Calculated properties

Calculations on CrB-type VB(0 0 1) (slab thickness = 7.4 Å) with PBE yield an average nearest-neighbor distance of 1.972 Å, a vertical distance between the film's topmost and bottommost nuclei of 5.834 Å and a minimum distance between any two atoms of 1.740 Å.
With PBEsol, we obtain for AgInCuSn(1 0 0) in Pmn2_1 (slab thickness = 4.1 Å) an average nearest-neighbor distance of 2.605 Å, a vertical distance between the film's topmost and bottommost nuclei of 2.313 Å and a minimum distance between any two atoms of 2.557 Å.
Calculations on Tl2VCS(11-20) in P-6m2 (slab thickness = 6.8 Å) with LDA yield an average nearest-neighbor distance of 2.341 Å, a vertical distance between the film's topmost and bottommost nuclei of 6.149 Å and a minimum distance between any two atoms of 1.774 Å.
With PBEsol, we obtain for ordered Sn0.5Ge0.5Te(0 1 0) in Cm (slab thickness = 6.4 Å) an average nearest-neighbor distance of 2.753 Å, a vertical distance between the film's topmost and bottommost nuclei of 4.273 Å and a minimum distance between any two atoms of 2.567 Å.
With PBEsol, we obtain for Zr2TiN3(10-10) in P-3m1 (slab thickness = 10.9 Å) an average nearest-neighbor distance of 2.102 Å, a vertical distance between the film's topmost and bottommost nuclei of 9.698 Å and a minimum distance between any two atoms of 1.916 Å.
Calculations on δ-WN(11-20) in P-6m2 (slab thickness = 8.6 Å) with PBE yield an average nearest-neighbor distance of 2.138 Å, a vertical distance between the film's topmost and bottommost nuclei of 7.032 Å and a minimum distance between any two atoms of 2.098 Å.
With PBEsol, we obtain for MnAu2(0 0 1) in I4/mmm (slab thickness = 4.3 Å) an average nearest-neighbor distance of 2.759 Å, a vertical distance between the film's topmost and bottommost nuclei of 2.865 Å and a minimum distance between any two atoms of 2.759 Å.
With PBEsol, we obtain for ilmenite-type LiNbO3(0001) in R-3 (slab thickness = 9.4 Å) an average nearest-neighbor distance of 1.913 Å, a vertical distance between the film's topmost and bottommost nuclei of 7.697 Å and a minimum distance between any two atoms of 1.879 Å.
With PBE, we obtain for BN(1 1 0) in F-43m (slab thickness = 5.1 Å) an average nearest-neighbor distance of 1.486 Å, a vertical distance between the film's topmost and bottommost nuclei of 3.825 Å and a minimum distance between any two atoms of 1.461 Å.
With PBEsol, we obtain for the (0001) surface of hcp Sc in P63/mmc (12.7 Å film) an average nearest-neighbor distance of 3.124 Å, a vertical distance between the film's topmost and bottommost nuclei of 10.06 Å and a minimum distance between any two atoms of 3.108 Å.
With r2SCAN, we obtain for ordered AlAs0.5Sb0.5(11-20) in P3m1 (slab thickness = 6.3 Å) an average nearest-neighbor distance of 2.488 Å, a vertical distance between the film's topmost and bottommost nuclei of 4.875 Å and a minimum distance between any two atoms of 2.408 Å.
Calculations on Au2Cu(0001) in P-3m1 (slab thickness = 13.3 Å) with PBEsol yield an average nearest-neighbor distance of 2.656 Å, a vertical distance between the film's topmost and bottommost nuclei of 10.83 Å and a minimum distance between any two atoms of 2.655 Å.
Calculations on ordered HfGe0.5Si1.5(1 0 0) in C2 (slab thickness = 6.6 Å) with PBEsol yield an average nearest-neighbor distance of 2.630 Å, a vertical distance between the film's topmost and bottommost nuclei of 4.568 Å and a minimum distance between any two atoms of 2.588 Å.
Calculations on a (110) surface slab of Co (t ≈ 9 Å, outermost Co atoms replaced with Fe) with PBEsol yield an average nearest-neighbor distance of 2.405 Å, a thickness d from the bottommost to the topmost atom of 7.249 Å and a distance from a substituted site to the nearest host atom in the film of 2.390 Å.
With PBEsol, we obtain for the (010) surface of IrAgTe4 in P21/c (13.2 Å film) an average nearest-neighbor distance of 2.647 Å, a vertical distance between the film's topmost and bottommost nuclei of 11.75 Å and a minimum distance between any two atoms of 2.538 Å.
With PBE, we obtain for a (010) surface slab of WRe (~9 Å thick ({110} of the parent cubic lattice), outermost Re replaced by Mo) an average nearest-neighbor distance of 2.680 Å, a thickness d from the bottommost to the topmost atom of 6.733 Å and a distance from a substituted site to the nearest host atom in the film of 2.691 Å.
With r2SCAN, we obtain for GaInO3(11-20) in R3c (slab thickness = 5.3 Å) an average nearest-neighbor distance of 1.956 Å, a vertical distance between the film's topmost and bottommost nuclei of 4.328 Å and a minimum distance between any two atoms of 1.870 Å.
With PBE+D3(BJ), we obtain for a 2D sheet of ordered Sn0.5Ge0.5Se2 in C2/m (number of layers: 2) an average nearest-neighbor distance of 2.612 Å, a thickness d from the bottommost to the topmost atom of 9.081 Å and an average interlayer distance d of 5.943 Å.
With PBE, we obtain for rock salt LaAs(1 1 0) (slab thickness = 6.6 Å) an average nearest-neighbor distance of 3.039 Å, a vertical distance between the film's topmost and bottommost nuclei of 4.329 Å and a minimum distance between any two atoms of 2.999 Å.
Calculations on ZrSiC2(11-20) in P6_3mc (slab thickness = 8.3 Å) with PBE yield an average nearest-neighbor distance of 1.936 Å, a vertical distance between the film's topmost and bottommost nuclei of 6.971 Å and a minimum distance between any two atoms of 1.791 Å.
Calculations on ordered InAs0.5Sb0.5(11-20) in P3m1 (slab thickness = 6.7 Å) with PBEsol yield an average nearest-neighbor distance of 2.675 Å, a vertical distance between the film's topmost and bottommost nuclei of 5.165 Å and a minimum distance between any two atoms of 2.606 Å.
Calculations on KNa2Cl3(0 1 0) in Immm (slab thickness = 14.8 Å) with PBEsol yield an average nearest-neighbor distance of 2.837 Å, a vertical distance between the film's topmost and bottommost nuclei of 12.03 Å and a minimum distance between any two atoms of 2.776 Å.
With PBEsol, we obtain for the (001) surface of LaNbO4 in I41/a (5.8 Å film) an average nearest-neighbor distance of 1.940 Å, a vertical distance between the film's topmost and bottommost nuclei of 4.589 Å and a minimum distance between any two atoms of 1.823 Å.
With PBE, we obtain for ordered In0.5Ga0.5P0.5Sb0.5(11-20) in R3m (slab thickness = 6.4 Å) an average nearest-neighbor distance of 2.536 Å, a vertical distance between the film's topmost and bottommost nuclei of 5.239 Å and a minimum distance between any two atoms of 2.403 Å.
Calculations on a 2D sheet of Sb2S3 in R-3m (number of layers: 2) with PBE+D3(BJ) yield an average nearest-neighbor distance of 2.702 Å, a thickness d from the bottommost to the topmost atom of 15.59 Å and an average interlayer distance d of 9.098 Å.
Calculations on the (100) surface of ε-Ti2N in P42/mnm (5.0 Å film) with PBE yield an average nearest-neighbor distance of 2.021 Å, a vertical distance between the film's topmost and bottommost nuclei of 3.745 Å and a minimum distance between any two atoms of 1.977 Å.
With PBE, we obtain for the (010) surface of SnGe2Te3 in Cm (6.5 Å film) an average nearest-neighbor distance of 2.749 Å, a vertical distance between the film's topmost and bottommost nuclei of 4.250 Å and a minimum distance between any two atoms of 2.568 Å.
Calculations on ZrTa2C3(11-20) in P-3m1 (slab thickness = 9.6 Å) with r2SCAN yield an average nearest-neighbor distance of 2.172 Å, a vertical distance between the film's topmost and bottommost nuclei of 8.016 Å and a minimum distance between any two atoms of 2.078 Å.
Calculations on beta-NaFeO2-type LiGaS2(1 0 0) (slab thickness = 6.5 Å) with PBEsol yield an average nearest-neighbor distance of 2.246 Å, a vertical distance between the film's topmost and bottommost nuclei of 4.537 Å and a minimum distance between any two atoms of 2.198 Å.
Calculations on the (001) surface of ZrPtSi in Pnma (11.3 Å film) with PBEsol yield an average nearest-neighbor distance of 2.553 Å, a vertical distance between the film's topmost and bottommost nuclei of 9.951 Å and a minimum distance between any two atoms of 2.416 Å.
With LDA, we obtain for the (001) surface of YN in Fm-3m (14.5 Å film) an average nearest-neighbor distance of 2.338 Å, a vertical distance between the film's topmost and bottommost nuclei of 11.91 Å and a minimum distance between any two atoms of 2.297 Å.
Calculations on ordered In0.8Ga0.2P0.4As0.6(11-20) in R3m (slab thickness = 6.3 Å) with PBEsol yield an average nearest-neighbor distance of 2.528 Å, a vertical distance between the film's topmost and bottommost nuclei of 4.879 Å and a minimum distance between any two atoms of 2.357 Å.